PET-OMat-S (machine-learned potential) run on half-Heusler HfRuSb(110), 17.7 Å thick layer finished: specific surface energy = 1.26 J/m^2
GGA-PBEsol run on orthorhombic Cd3Zn2SeTe4(010) [Imm2], 8.8 Å thick layer finished: specific surface energy = 0.30 J/m^2
SevenNet-0 (machine-learned potential) run on tetragonal MgZn2SSe2(100) [I-4m2], 7.9 Å thick layer finished: specific surface energy = 0.40 J/m^2
SevenNet-0 (machine-learned potential) run on tetragonal TaMo2(110) [P4/mmm], 4.5 Å thick layer finished: specific surface energy = 2.21 J/m^2
DFT-LDA run on Cd2HgO3 [R-3m], (10-10) surface, 3.9 Å film (remark: doubtful: it includes the strain energy of another functional's geometry) finished: specific surface energy = 1.16 J/m^2
HSE run on rhombohedral Fe2Co2Ni(11-20) [R3m], 7.4 Å thick layer (remark: doubtful: it includes the strain energy of another functional's geometry) finished: specific surface energy = 1.78 J/m^2
GGA-PBEsol run on monoclinic Sr3Cr2O8(100) [C2], 12.9 Å thick layer finished: specific surface energy = 0.65 J/m^2
PET-OMAD-S (machine-learned potential) run on monoclinic La5P4Sb(100) [C2/m], 12.4 Å thick layer finished: specific surface energy = 1.09 J/m^2
DFT-LDA run on hexagonal Ag3Cu(11-20) [P-6m2], 4.2 Å thick layer (remark: doubtful: it includes the strain energy of another functional's geometry) finished: specific surface energy = 1.39 J/m^2
WC run on orthorhombic LaCuO3(010) [Pbcm], 19.0 Å thick layer (remark: doubtful: it includes the strain energy of another functional's geometry) finished: specific surface energy = 1.15 J/m^2
r2SCAN+rVV10 run on monoclinic Ba2CoB2O6(100) [C2/m], 12.5 Å thick layer (remark: not the ground state; doubtful: it includes the strain energy of another functional's geometry) finished: specific surface energy = 0.93 J/m^2
GGA-PBEsol run on hexagonal BaRh2Sn(10-10) [P63/mmc], 3.9 Å thick layer finished: specific surface energy = 1.26 J/m^2
GGA-PBEsol run on NiCu3 [P4/mmm], (110) surface, 5.3 Å film finished: specific surface energy = 2.10 J/m^2
EAM (force field) run on hexagonal Pd3Au3Ag(0001) [P63/m], 11.7 Å thick layer finished: specific surface energy = 1.15 J/m^2
HSE run on Hf3Cu [P4/mmm], (110) surface, 8.8 Å film (remark: doubtful: it includes the strain energy of another functional's geometry) finished: specific surface energy = 1.87 J/m^2
r²SCAN run on Pt2Pd3Zn2 [C2/m], (100) surface, 4.4 Å film finished: specific surface energy = 1.81 J/m^2